Simulation summary

gaseous Si(NH2)(NMe2), name: amido(dimethylamido)silicon
functional: ωB97M-V//ωB97X-D3(BJ)
N 2p share of the orbital emptied by vertical ionization: 36 %
Si 3p share of the orbital emptied by vertical ionization: 26 %
Si 3s share of the orbital emptied by vertical ionization: 23 %
H 1s share of the orbital emptied by vertical ionization: 8 %
root-mean-square radius of the orbital emptied by vertical ionization: 1.9 Å

gaseous NHF, name: fluorohydridonitrogen
functional: ωB97M-V//ωB97X-D3(BJ)
N 2p share of the orbital emptied by vertical ionization: 79 %
F 2p share of the orbital emptied by vertical ionization: 20 %
root-mean-square radius of the orbital emptied by vertical ionization: 1.0 Å

gaseous SiEt(NMe2)3, name: tris(dimethylamino)(ethyl)silane
functional: ωB97M-V//ωB97X-D3(BJ)
N 2p share of the orbital emptied by vertical ionization: 77 %
H 1s share of the orbital emptied by vertical ionization: 18 %
root-mean-square radius of the orbital emptied by vertical ionization: 2.2 Å

gaseous SbH2(NMe2), name: (dimethylamido)dihydridoantimony
functional: ωB97M-V//ωB97X-D3(BJ)
N 2p share of the orbital emptied by vertical ionization: 70 %
H 1s share of the orbital emptied by vertical ionization: 22 %
root-mean-square radius of the orbital emptied by vertical ionization: 1.6 Å

gaseous SnMe3(Me-amd), name: (N,N'-dimethylacetamidinato)trimethyltin
functional: ωB97M-V//ωB97X-D3(BJ)
N 2p share of the orbital emptied by vertical ionization: 84 %
H 1s share of the orbital emptied by vertical ionization: 10 %
C 2p share of the orbital emptied by vertical ionization: 4 %
root-mean-square radius of the orbital emptied by vertical ionization: 1.8 Å

gaseous WOF4(NHMe2), name: (dimethylamine)tetrafluorooxotungsten
functional: ωB97M-V//ωB97X-D3(BJ)
N 2p share of the orbital emptied by vertical ionization: 54 %
H 1s share of the orbital emptied by vertical ionization: 17 %
O 2p share of the orbital emptied by vertical ionization: 10 %
C 2p share of the orbital emptied by vertical ionization: 9 %
root-mean-square radius of the orbital emptied by vertical ionization: 1.9 Å

gaseous TaCl4(NEt2), name: tetrachloro(diethylamido)tantalum
functional: ωB97M-V//ωB97X-D3(BJ)
N 2p share of the orbital emptied by vertical ionization: 53 %
Cl 3p share of the orbital emptied by vertical ionization: 19 %
C 2p share of the orbital emptied by vertical ionization: 12 %
Ta 5d share of the orbital emptied by vertical ionization: 8 %
H 1s share of the orbital emptied by vertical ionization: 6 %
root-mean-square radius of the orbital emptied by vertical ionization: 2.0 Å

gaseous GeMe3(dmae), name: (2-dimethylaminoethoxy)trimethylgermane
functional: ωB97M-V//ωB97X-D3(BJ)
N 2p share of the orbital emptied by vertical ionization: 61 %
H 1s share of the orbital emptied by vertical ionization: 20 %
C 2p share of the orbital emptied by vertical ionization: 9 %
root-mean-square radius of the orbital emptied by vertical ionization: 1.8 Å

gaseous WF5(NHMe), name: pentafluoro(methylamido)tungsten
functional: ωB97M-V//ωB97X-D3(BJ)
N 2p share of the orbital emptied by vertical ionization: 60 %
F 2p share of the orbital emptied by vertical ionization: 12 %
W 5d share of the orbital emptied by vertical ionization: 12 %
H 1s share of the orbital emptied by vertical ionization: 9 %
C 2p share of the orbital emptied by vertical ionization: 5 %
root-mean-square radius of the orbital emptied by vertical ionization: 1.6 Å

gaseous [Al(NMe2)3]2, name: tris(dimethylamido)aluminium dimer
functional: ωB97M-V//ωB97X-D3(BJ)
N 2p share of the orbital emptied by vertical ionization: 75 %
H 1s share of the orbital emptied by vertical ionization: 18 %
root-mean-square radius of the orbital emptied by vertical ionization: 1.6 Å

gaseous BN, name: boron mononitride
functional: ωB97M-V//ωB97X-D3(BJ)
N 2p share of the orbital emptied by vertical ionization: 72 %
B 2p share of the orbital emptied by vertical ionization: 23 %
share of the orbital emptied by vertical ionization that lies outside the free atoms' occupied shells: 5 %
root-mean-square radius of the orbital emptied by vertical ionization: 1.1 Å

gaseous GeH2(NMe2)2, name: bis(dimethylamino)germane
functional: ωB97M-V//ωB97X-D3(BJ)
N 2p share of the orbital emptied by vertical ionization: 72 %
H 1s share of the orbital emptied by vertical ionization: 22 %
root-mean-square radius of the orbital emptied by vertical ionization: 1.8 Å

gaseous SiF(NMe2)3, name: tris(dimethylamino)fluorosilane
functional: ωB97M-V//ωB97X-D3(BJ)
N 2p share of the orbital emptied by vertical ionization: 71 %
H 1s share of the orbital emptied by vertical ionization: 18 %
C 2p share of the orbital emptied by vertical ionization: 4 %
root-mean-square radius of the orbital emptied by vertical ionization: 1.5 Å

gaseous NMe2, name: dimethylaminyl radical
functional: ωB97M-V//ωB97X-D3(BJ)
remark: spin-contaminated
N 2p share of the orbital emptied by vertical ionization: 74 %
H 1s share of the orbital emptied by vertical ionization: 20 %
C 2p share of the orbital emptied by vertical ionization: 4 %
root-mean-square radius of the orbital emptied by vertical ionization: 1.4 Å

gaseous SnMe2(NH2)2, name: diamidodimethyltin
functional: ωB97M-V//ωB97X-D3(BJ)
N 2p share of the orbital emptied by vertical ionization: 98 %
root-mean-square radius of the orbital emptied by vertical ionization: 2.0 Å

gaseous CH2FCN, name: fluoroacetonitrile
functional: ωB97M-V//ωB97X-D3(BJ)
N 2p share of the orbital emptied by vertical ionization: 44 %
C 2p share of the orbital emptied by vertical ionization: 35 %
H 1s share of the orbital emptied by vertical ionization: 11 %
F 2p share of the orbital emptied by vertical ionization: 7 %
root-mean-square radius of the orbital emptied by vertical ionization: 1.6 Å

gaseous Ni(NH2)2, name: diamidonickel
functional: ωB97M-V//ωB97X-D3(BJ)
remark: spin-contaminated
N 2p share of the orbital emptied by vertical ionization: 84 %
Ni 3d share of the orbital emptied by vertical ionization: 15 %
root-mean-square radius of the orbital emptied by vertical ionization: 1.3 Å

gaseous SiH3(NsBu2), name: (di-sec-butylamino)silane (DSBAS)
functional: ωB97M-V//ωB97X-D3(BJ)
N 2p share of the orbital emptied by vertical ionization: 68 %
C 2p share of the orbital emptied by vertical ionization: 16 %
H 1s share of the orbital emptied by vertical ionization: 10 %
root-mean-square radius of the orbital emptied by vertical ionization: 1.7 Å

gaseous In(NEtMe)3, name: tris(ethylmethylamido)indium
functional: ωB97M-V//ωB97X-D3(BJ)
N 2p share of the orbital emptied by vertical ionization: 76 %
H 1s share of the orbital emptied by vertical ionization: 18 %
root-mean-square radius of the orbital emptied by vertical ionization: 1.9 Å

gaseous Ti(NH2)2(NMe2)2, name: diamidobis(dimethylamido)titanium
functional: ωB97M-V//ωB97X-D3(BJ)
N 2p share of the orbital emptied by vertical ionization: 70 %
H 1s share of the orbital emptied by vertical ionization: 17 %
Ti 3d share of the orbital emptied by vertical ionization: 9 %
root-mean-square radius of the orbital emptied by vertical ionization: 1.7 Å

gaseous Ti(NCO)(OMe)3, name: (isocyanato)trimethoxotitanium
functional: ωB97M-V//ωB97X-D3(BJ)
N 2p share of the orbital emptied by vertical ionization: 47 %
O 2p share of the orbital emptied by vertical ionization: 46 %
root-mean-square radius of the orbital emptied by vertical ionization: 2.1 Å

gaseous borazine
functional: ωB97M-V//ωB97X-D3(BJ)
N 2p share of the orbital emptied by vertical ionization: 85 %
B 2p share of the orbital emptied by vertical ionization: 14 %
root-mean-square radius of the orbital emptied by vertical ionization: 1.6 Å

gaseous HfCl4(NMe3), name: tetrachloro(trimethylamine)hafnium
functional: ωB97M-V//ωB97X-D3(BJ)
N 2p share of the orbital emptied by vertical ionization: 46 %
Cl 3p share of the orbital emptied by vertical ionization: 27 %
H 1s share of the orbital emptied by vertical ionization: 14 %
C 2p share of the orbital emptied by vertical ionization: 7 %
root-mean-square radius of the orbital emptied by vertical ionization: 2.4 Å

gaseous ReO3(NH2), name: amidotrioxorhenium
functional: ωB97M-V//ωB97X-D3(BJ)
N 2p share of the orbital emptied by vertical ionization: 70 %
O 2p share of the orbital emptied by vertical ionization: 29 %
root-mean-square radius of the orbital emptied by vertical ionization: 1.7 Å

gaseous Ga(NEt2), name: (diethylamido)gallium
functional: ωB97M-V//ωB97X-D3(BJ)
N 2p share of the orbital emptied by vertical ionization: 70 %
H 1s share of the orbital emptied by vertical ionization: 17 %
Ga 4p share of the orbital emptied by vertical ionization: 8 %
root-mean-square radius of the orbital emptied by vertical ionization: 1.5 Å

gaseous SnH2(NMe2)2, name: bis(dimethylamido)dihydridotin
functional: ωB97M-V//ωB97X-D3(BJ)
N 2p share of the orbital emptied by vertical ionization: 72 %
H 1s share of the orbital emptied by vertical ionization: 21 %
root-mean-square radius of the orbital emptied by vertical ionization: 1.7 Å

gaseous LaCl2(NMe2), name: dichloro(dimethylamido)lanthanum
functional: ωB97M-V//ωB97X-D3(BJ)
N 2p share of the orbital emptied by vertical ionization: 68 %
H 1s share of the orbital emptied by vertical ionization: 17 %
La 5d share of the orbital emptied by vertical ionization: 9 %
root-mean-square radius of the orbital emptied by vertical ionization: 1.6 Å

gaseous Nb(NtBu)(OH)3, name: (tert-butylimido)trihydroxoniobium
functional: ωB97M-V//ωB97X-D3(BJ)
N 2p share of the orbital emptied by vertical ionization: 56 %
Nb 4d share of the orbital emptied by vertical ionization: 20 %
C 2p share of the orbital emptied by vertical ionization: 12 %
O 2p share of the orbital emptied by vertical ionization: 4 %
root-mean-square radius of the orbital emptied by vertical ionization: 1.7 Å

gaseous Zn(Me-amd)2, name: bis(N,N'-dimethylacetamidinato)zinc
functional: ωB97M-V//ωB97X-D3(BJ)
N 2p share of the orbital emptied by vertical ionization: 87 %
H 1s share of the orbital emptied by vertical ionization: 10 %
root-mean-square radius of the orbital emptied by vertical ionization: 1.8 Å

gaseous Se(NMe2)2, name: bis(dimethylamido)selenium
functional: ωB97M-V//ωB97X-D3(BJ)
N 2p share of the orbital emptied by vertical ionization: 78 %
H 1s share of the orbital emptied by vertical ionization: 18 %
root-mean-square radius of the orbital emptied by vertical ionization: 2.1 Å

gaseous GeCl2(NMe2)2, name: dichlorobis(dimethylamino)germane
functional: ωB97M-V//ωB97X-D3(BJ)
N 2p share of the orbital emptied by vertical ionization: 70 %
H 1s share of the orbital emptied by vertical ionization: 17 %
Cl 3p share of the orbital emptied by vertical ionization: 5 %
C 2p share of the orbital emptied by vertical ionization: 4 %
root-mean-square radius of the orbital emptied by vertical ionization: 1.8 Å

gaseous TiH(NHMe)3, name: hydridotris(methylamido)titanium
functional: ωB97M-V//ωB97X-D3(BJ)
N 2p share of the orbital emptied by vertical ionization: 73 %
Ti 3d share of the orbital emptied by vertical ionization: 12 %
H 1s share of the orbital emptied by vertical ionization: 10 %
root-mean-square radius of the orbital emptied by vertical ionization: 1.4 Å